Calculated properties

RuCp2 adsorbed on bare monoclinic HfO2(-111), coverage 0.76 per nm², intact; rev-vdW-DF2//r²SCAN+rVV10 (remark: not checked against measurements); E_slab+ads − E_slab − E_ads,free -0.72 eV
SF6/α-cristobalite SiO2(101), single-silanol density 4.9 nm⁻², coverage 0.61 per nm², intact; ωB97M-V//r²SCAN+rVV10 (remark: the same calculation in r2SCAN+rVV10 missed its lab check); E_slab+ads − E_slab − E_ads,free -0.28 eV
Ru(EtCp)2 adsorbed on hydroxylated α-Al2O3(0001), with 15.3 bridging OH per nm², coverage 0.73 per nm², intact; HSE06-D3//r²SCAN+rVV10 (remark: not checked against measurements); E_slab+ads − E_slab − E_ads,free -1.15 eV
EtSH adsorbed on β-Si3N4(0001) with 6.0 NH2 and 6.0 NH per nm², coverage 0.67 per nm², intact; RPA@PBEsol//r²SCAN+rVV10 (remark: not checked against measurements); E_slab+ads − E_slab − E_ads,free -0.30 eV
cyclo[C(CHCH2)CHCHCHCHCH](ads) on Ru(0001); optB88-vdW//rev-vdW-DF2 (remark: the same calculation in rev-vdW-DF2 missed its lab check); chemisorption or physisorption energy (negative if bound) -3.39 eV; E_f (vs. CH4(g), H2(g)) 5.40 eV
NH3 adsorbed on Mo(110) precovered with 2.7 N(CH3)2 per nm², 1.12 nm² cell; RPBE//rev-vdW-DF2 (remark: the same calculation in rev-vdW-DF2 missed its lab check on clean surfaces); chemisorption or physisorption energy (negative if bound) -0.34 eV; E_ads − E_ads(clean surface), positive if weaker 0.33 eV
CH3CCH adsorbed on Al/Co-terminated CoAl(110); rev-vdW-DF2 (remark: this method missed its lab check); chemisorption or physisorption energy (negative if bound) -2.92 eV; E_f (vs. CH4(g), H2(g)) 1.91 eV
OH on Si(111) whose top Si atoms each carry one CH3, coverage 0.87 per nm², intact; rev-vdW-DF2//r²SCAN+rVV10 (remark: not checked against measurements; a bond of the surface opens); E_slab+ads − E_slab − E_ads,free -1.57 eV
SiH3OC(CH3)(CHC(CH3)(O)) adsorbed on Sc/Si-terminated ScSi(010) (axes c < a < b); r²SCAN+rVV10//rev-vdW-DF2 (remark: the same calculation in rev-vdW-DF2 missed its lab check; the program warned about an electronic state; a lower, chelated state may have been missed); chemisorption or physisorption energy (negative if bound) -3.62 eV; E_f (vs. CH4(g), H2O(g), SiH4(g), H2(g)) 2.21 eV
TiCl4 adsorbed on bare Ir(111), coverage 0.98 per nm², intact; RPA@PBEsol//r²SCAN+rVV10 (remark: not checked against measurements); E_slab+ads − E_slab − E_ads,free -2.04 eV
cyclo[C(CH3)CH2CH2CH2CH] adsorbed on Si-terminated ZrSi2(021) (axes c < a < b); optB88-vdW//rev-vdW-DF2 (remark: the same calculation in rev-vdW-DF2 missed its lab check); chemisorption or physisorption energy (negative if bound) -1.07 eV; E_f (vs. CH4(g), H2(g)) 4.18 eV
acetic acid adsorbed on Ge(100)-(2×1), with one OH and one H on each dimer, and every OH on the same side of the row, coverage 0.78 per nm², intact; HSE06-D3//r²SCAN+rVV10 (remark: not checked against measurements); E_slab+ads − E_slab − E_ads,free -0.85 eV
pyrrolidine adsorbed on bare Cu(111), coverage 1.14 per nm², intact; vdW-DF2 (remark: the same calculation in r2SCAN+rVV10 missed its lab check); E_slab+ads − E_slab − E_ads,free -0.78 eV
phenol adsorbed on TiN(111), with a full layer of NH in the places of the next N, coverage 1.08 per nm², intact; r²SCAN+rVV10 (remark: not checked against measurements; an idealized termination); E_slab+ads − E_slab − E_ads,free -0.60 eV
aniline adsorbed on hydroxylated bixbyite Y2O3(111), with 3.1 bridging OH per nm², coverage 0.52 per nm², intact; RPBE-D3//r²SCAN+rVV10 (remark: not checked against measurements; a bond of the surface opens); E_slab+ads − E_slab − E_ads,free -1.29 eV